Computed values

transition-state theory on optB88-vdW//r2SCAN+rVV10 run on bare ruthenium(0001), reaction MoOCl4 → MoOCl3* + Cl*, 1.01 nm² supercell, gas pressure 10 Pa (remark: r2SCAN+rVV10 missed its lab check on sticking probabilities; a lower, reacted state exists; an upper limit; no saddle was found) finished: base-10 logarithm of the per-site net rate in s⁻¹ at 150 °C, assuming no competing reactions = 4.2, base-10 logarithm of the per-site net rate in s⁻¹ at 250 °C, assuming no competing reactions = 4.2, base-10 logarithm of the per-site net rate in s⁻¹ at 350 °C, assuming no competing reactions = 4.1, base-10 logarithm of the per-site net rate in s⁻¹ at 450 °C, assuming no competing reactions = 4.1
transition-state theory on ωB97M-V//r2SCAN+rVV10 run on amorphous HfO2 with 6.7 OH per nm², tetraisopropoxohafnium adsorbed on a full inhibitor layer of (dimethylamino)trimethylsilane (bound by SiMe3(NMe2) + H* → SiC3H9* + C2H7N; 2.5 per nm²), 1.19 nm² cell, gas at 10 Pa (remark: not checked against measurements; crowded by its periodic images; one patch of a glass that a learned potential made; with estimated vibrations) finished: log10 of the equilibrium site occupancy (fraction of sites) by the intact molecule at 250 °C, neglecting reactions = -4.9
r2SCAN+rVV10 run on dried amorphous SiO2, with strained, exposed Si and 1.4 free OH per nm², reaction [C2H6N]* + Ru(tmm)(CO)3 → [C2H6N]Ru(tmm)(CO)2* + CO (Ru(tmm)(CO)3 = tricarbonyl(trimethylenemethane)ruthenium) at a full inhibitor layer of (dimethylamino)trimethylsilane (bound by SiMe3(NMe2) → SiC3H9* + C2H6N*; 0.7 per nm²), 1.45 nm² cell (remark: an unconfirmed saddle; one patch of a glass that a learned potential made; the slab has a lower form) finished: transition-state Bader charge of the reacting N atom = -1.57 e, transition-state Bader charge of the reacting Ru atom = 0.81 e, transition-state Bader charge of the reacting C atom = 1.16 e
transition-state theory on rev-vdW-DF2//r2SCAN+rVV10 run on TiN(100) (clean surface), reaction Ru(tmm)(CO)3 → Ru(tmm)(CO)2* + CO* (Ru(tmm)(CO)3 = tricarbonyl(trimethylenemethane)ruthenium) at a full inhibitor layer of benzoic acid (bound by PhCOOH → C7H5O2* + ½ H2; 5.6 per nm²), 1.78 nm² supercell, gas pressure 10 Pa (remark: not checked against measurements; a surface atom is drawn up, over an unknown barrier; from a constrained structure, not a true saddle; the final products' energy is unknown; with estimated vibrations) finished: base-10 logarithm of the per-site net rate in s⁻¹ at 150 °C, assuming no competing reactions = -82.7, base-10 logarithm of the per-site net rate in s⁻¹ at 250 °C, assuming no competing reactions = -67.4, base-10 logarithm of the per-site net rate in s⁻¹ at 350 °C, assuming no competing reactions = -56.9
transition-state theory on rev-vdW-DF2//r2SCAN+rVV10 run on bare tungsten(110), reaction HfCl4 → HfCl3* + Cl* at a full inhibitor layer of acetone (bound by acetone → C3H5O* + ½ H2; 4.7 per nm²), 1.48 nm² supercell, gas pressure 10 Pa (remark: not checked against measurements; from a constrained structure, not a true saddle; the top may be a constrained point on the way into the layer; with estimated vibrations) finished: log10(k/s⁻¹) from the adsorbed state at 250 °C = 8.4